Computed values

At the PBEsol-1/2 on Bi 6p level, orthorhombic rubidium bismuth hydride Rb2BiH (Pnma) (shells: Bi 6p) shows a minimum direct gap minus fundamental gap (PBEsol-1/2 on Bi 6p) of 0.03 eV.